With r2SCAN+rVV10, we obtain for O substituting for Te (O(Te)) in alpha-GeTe a d_min(O–Ge), q = 0 of 1.85 Å and an O displacement from the ideal lattice site, charge state 0 of 0.84 Å.
With DD-r2SCAN, we obtain for antisite As on the Ga sublattice (As(Ga)) in zinc-blende GaAs (space group No. 216) (N↑ − N↓ equivalent to 0 μB at q = +2 and 1 μB at q = +1) (remark: from an extrapolated curve; such barriers missed their lab check, and real ones can be far lower) a height of the crossing point above the initial-state minimum in the configuration coordinate diagram, electron capture at q = +2 of 0.95 eV.
Calculations on LaMgRh (space group Pnma) (r2SCAN structure, axes b < a < c) with r2SCAN + Boltzmann transport with a constant relaxation time (remark: this method missed its lab check on Hall coefficients for a constant mean free path; so anisotropic that a polycrystal's value can lie far from the mean) yield an ordinary Hall coefficient for B ∥ a and ω_cτ ≪ 1 at 295 K (R_H < 0 for electrons) of -2.88 ×10⁻¹⁰ m³/C, an ordinary Hall coefficient R_0 at 295 K in a weak field parallel to b (negative for electron-like carriers) of -2.27 ×10⁻¹⁰ m³/C, a R_H (ordinary, B → 0, B ∥ c, T = 295 K, negative if electron-like) of 2.82 ×10⁻¹⁰ m³/C and a directionally averaged low-field Hall coefficient R_0 at T = 295 K of -0.775 ×10⁻¹⁰ m³/C.
With DFT (r2SCAN), we obtain for a Zn atom (bonded to 4 O; 3.20 Å from the defect) at an O vacancy holding one H (charge +1; as H on metal; the missing O was bonded to 2 Ga and 2 Zn; nearest metals Ga at 1.8 Å, Zn at 2.1 Å, Ga at 2.4 Å, Zn at 2.6 Å and Ga at 3.4 Å) in amorphous Ga-Zn oxide (Ga:Zn = 2:1) (remark: not checked against measurements; a learned potential made the glass; without the cell's charged background, about 0.2 eV higher per unit of positive charge; with the core hole its sign may differ) a Zn 1s BE shift (initial state only) vs. mean Zn BE of the defect-free film of -0.36 eV and an initial-state contribution to the Zn 1s binding energy shift, referenced to the same atom with no defect present of 0.07 eV.
With hybrid DFT (HSE06), we obtain for a vacancy on the Hf sublattice (V(Hf)) in monoclinic HfO2 (space group No. 14) (charge -1, spin 1/2, about C1 symmetry, nucleus: Hf with 7 O at 2.04 to 2.36 Å, 3.3 Å from the atom with the most spin) (remark: the state is in doubt; the isotropic part lacks core polarization) an isotropic hyperfine coupling constant of ¹⁷⁷Hf of -3.73 MHz and an axial part (A∥ − A_iso)/2 of the ¹⁷⁷Hf hyperfine tensor of 0.15 MHz.
With PBEsol on r2SCAN+rVV10 geometries, we obtain for a vacancy of O at the 180° domain wall on (100) in polar orthorhombic (Pca21) Hf0.5Zr0.5O2 (with the tetragonal pattern reversed and the polar layers in register, cations ordered in planes that alternate along c, charge 0, defect at (0.25, 0.25, 0.25) of the non-polar parent's cell, 4-fold O site, one defect per 51 Å² of wall) (remark: not checked against measurements) a defect binding energy at the domain wall, where positive values favour binding of 0.105 eV and an absolute domain-to-domain energy difference of the defect of 0.032 eV.
With hybrid DFT (HSE06), we obtain for a Si atom (bonded to 3 C at 1.84 to 1.85 Å; 2.0 Å from the defect's centre; 2.1 Å into the 4H-SiC from the interface) at a C vacancy (charge +2; 3.8 Å into the 4H-SiC from the interface) in a stack of SiO2 film on (11-20)-oriented 4H-SiC (remark: one small model of the interface) a Si IAO charge (ground state) of 0.94 e.
With r2SCAN+rVV10//rev-vdW-DF2, we obtain for the dissociation of adsorbed CO into C and O adatoms on Mo(110) with 8.9 preadsorbed C atoms per nm² (cell cross-section 1.12 nm^2) (remark: not checked against measurements; the surface itself rearranges; the layer rearranges into a higher form than its reference, and a lower one may exist; the layer has a lower arrangement that the search missed; may include a further rebuilding of the surface) an energy change of the surface reaction, each species adsorbed on its own of -1.78 eV.
Calculations on a surface Ru atom (bonded to 9 Ru, and to O and C of the adsorbate; level with the adsorbate-free surface's top heavy atom; one of 3 alike) beside intact adsorbed W(CO)6 on bare Ru(0001) surface (coverage 0.99 × 10¹⁴ cm⁻²) with r2SCAN+rVV10 (remark: at best metastable, as a reacted form is lower) yield a shortest Ru–Ru bond length of 2.57 Å, a longest Ru–Ru bond length of 2.76 Å, a length of the Ru-O bond to the adsorbed species of 2.20 Å and a length of the Ru-C bond to the adsorbed species of 2.28 Å.
With rev-vdW-DF2, we obtain for B in place of one Si atom in the top plane of the Si-terminated TaSi2(10-12) surface (remark: this method missed its lab check on pure metals) an E_subst for B replacing Si, with μ(B) = E(BH3, gas) − (3/2)E(H2, gas) and μ(Si) = E(solid Si) per atom of 0.26 eV and an energy change on moving the impurity to this site from an equivalent site 4.2 Å below the surface of -0.15 eV.
With r2SCAN+rVV10, we obtain for a gain peak (mostly the symmetric C-H stretch of CH3 bonded to N) in the infrared difference spectrum (after less before, reacting groups only, field normal to the surface, 20 cm-1 line width) of the step Hf(NEtMe)4 → Hf(NEtMe)3* + NEtMe* on bare Si(100), with buckled dimers (p(2×2)) (1.2 nm² cell) (remark: not checked against measurements; this method's intensities are noisy on Si and Ge, and weak ones by twofold or more; the product may have lower forms) an IR intensity gain per cell, expressed as a single line of equal peak height of 48 km/mol.
Calculations on the aqueous cleavage of the Al-N bond of [Al(OH)3-NH2]⁻ (a cluster model of AlN in an alkali) by H2O2 (keeping its O-O bond) (microsolvated by 3 extra waters, 1 mol/L etchant, metal binds the entering ligand first) with ωB97M-V/SMD//B3LYP-D4 (remark: this method missed its lab check; includes the metal's uptake of water; the metal may hold too few waters) yield a ΔG_RC relative to isolated reactants (T = 25 °C) of -55.0 kJ/mol, a first transition-state free energy referenced to the reactants at infinite separation (aluminum–oxygen bond formation, 25 °C) of -12.2 kJ/mol, a ΔG of the intermediate vs. separated reactants (bond intact, new ligand other than H2O on the metal, 25 °C) of -57.9 kJ/mol, a G_rel(TS2) at 25 °C (Al–N bond rupture, isolated reactants = 0) of -45.0 kJ/mol and a ΔG_PC relative to isolated reactants (T = 25 °C) of -63.8 kJ/mol.
With r2SCAN+rVV10, we obtain for the etch step (*NH)2(*O)SiF + H2O(g) → (*NH)(*O)SiF(OH) + *NH2 (H2O breaking the Si-N back bond; NH in place of two of the site's O neighbours) on α-cristobalite SiO2(101) with 4.9 single silanols per nm² (1.63 nm² cell) (remark: this method missed its lab check on barriers) a ΔE‡ relative to the adsorbed state of 1.40 eV, a ΔE_TS (relative to the separated reactants) of 0.73 eV and a reverse activation energy from an intermediate of 0.93 eV.
With RPBE ΔSCF on r2SCAN+rVV10 geometries, we obtain for a Cl atom (bonded to Al and Ni of the surface) of reacted SiMe2Cl2 (split into C2H6ClSi (on Al and Ni) and Cl (on Al and Ni)) on bare NiAl (110) substrate (coverage 1.08 × 10¹⁴ cm⁻²) (remark: its lab check passed, but had no case like this; other products may be lower) a binding energy of the Cl 2p3/2 photoemission line (zero at the Fermi level, calibrated using one measured line) of 198.57 eV.
With r2SCAN with semicore states, we obtain for an O atom (bonded to 1 In, 2 Ga and 1 Zn at 1.84 to 2.27 Å) in low-density non-crystalline InGaZnO4 (mass density 5.53 g/cm³) (defect-free, melt-quenched sample 1) (remark: such values missed their lab check; a learned potential made the glass) a nuclear quadrupole coupling constant C_Q of ¹⁷O of -2.99 MHz.
With optB88-vdW on rev-vdW-DF2 geometries, we obtain for an ordered monolayer of the phosphonic acid C12H27O3P (R-PO(OH)2 → RPO3* + H2, R = dodecyl) on clean copper (111) surface (Γ = 3.64 molecules nm⁻², 1/cell) (remark: not checked against measurements) a reaction energy per molecule relative to the uncoated surface and gas-phase molecules (negative = favorable) of -1.71 eV.
Calculations on an isolated Rb⁰–Pd⁰ atom pair (most stable electronic state found, E = 0 for the dissociated atoms) with scalar-relativistic LDA (remark: not checked against measurements) yield an energy relative to the separated atoms at R = 1.3 Å of 45.44 eV, an energy relative to the separated atoms at R = 1.4 Å of 28.12 eV, an energy relative to the separated atoms at R = 1.5 Å of 16.95 eV, an energy relative to the separated atoms at R = 1.6 Å of 9.758 eV, an energy relative to the separated atoms at R = 1.8 Å of 2.268 eV and an energy relative to the separated atoms at R = 2 Å of -0.604 eV.
Calculations on the gas-phase dissociative electron attachment e⁻ + SnMe(OH) → SnMe + OH⁻ with B2GP-PLYP-D3(BJ)//ωB97X-D3(BJ) (remark: not checked against measurements) yield a 0 K thermochemical threshold energy of 2.20 eV.
Calculations on wurtzite GaN with substitutional Zn (2.08% of cations) and substitutional O (2.08% of anions) (zero pressure, single Ga47ZnN47O SQS realization, lowest switching path found with all atoms free to move independently, 48 f.u.) with r2SCAN+rVV10 yield a cell volume per cation at the saddle point of 23.23 Å3, a c/a ratio at the transition state of 1.649 and a calculated bandgap (at the transition state) of 2.09 eV.
With r2SCAN+rVV10, we obtain for single Na atom on a pristine graphene monolayer without a substrate (at the energy maximum along the penetration reaction coordinate) a distance from the sheet's mid-plane of 0.10 Å, an electrons lost by Na according to Bader charge analysis of 0.81 e, a Hirshfeld-partitioned spin magnetization on Na of 0.05 μ_B, a net spin magnetization of 1 μ_B, a shortest sodium–carbon distance of 2.09 Å and a deformation energy of the sheet of 13.73 eV.
With PBE0-D3(BJ), we obtain for the gas-phase reaction Zr(NMe2)4(NCMe) → Zr(NMe2)4 + MeCN (NCMe: acetonitrile) (remark: not checked against measurements) a bond-breaking enthalpy at 298 K of 26.9 kJ/mol and a reaction entropy change at 298 K, 1 bar of 136 J/(mol K).
With r2SCAN+rVV10//rev-vdW-DF2, we obtain for the dissociation step CNH(ad) → NH(ad) + C(ad) on RhSi(011) with silicon termination (MnP-type unit cell with b < a < c) (remark: the same calculation in rev-vdW-DF2 missed its lab check; the barrier may be too low, as DFT didn't follow the whole path) an activation energy from the adsorbed reactant of 2.48 eV.
With DFT (r2SCAN), we obtain for an O atom (bonded to 1 Ga and 3 Zn; 3.19 Å from the defect) at interstitial H (charge -1; as H on metal; nearest metals Zn at 1.7 Å, In at 2.1 Å, Zn at 2.3 Å, Ga at 2.6 Å and In at 3.2 Å) in amorphous In-Ga-Zn-O (In:Ga:Zn = 1:1:2) (remark: not checked against measurements; a learned potential made the glass; usually not the lowest form at this charge; without the cell's charged background, about 0.2 eV higher per unit of positive charge; with the core hole its sign may differ) an O 1s BE shift (initial state only) vs. mean O BE of the defect-free film of -0.16 eV and an initial-state contribution to the O 1s binding energy shift, referenced to the same atom with no defect present of -0.07 eV.
With RPBE ΔSCF on r2SCAN+rVV10 geometries, we obtain for an Al atom (in CH3AlCl; bonded to C and Cl, and to Ni and Si of the surface) of reacted AlMe2Cl (split into CH3AlCl (on Ni and Si) and CH3 (on Si)) on bare NiSi(010), in the setting Pnma, whose b is the shortest axis (coverage 0.89 per nm²) (remark: not checked against measurements; the thin slab distorts; the surface is metastable, as it has a lower form; other products may be lower) a ΔE_B(Al 2p3/2) relative to Al bound to 2 C and Cl in gaseous Me2AlCl, after adding the work function Φ of the adsorbate-free surface of -2.93 eV.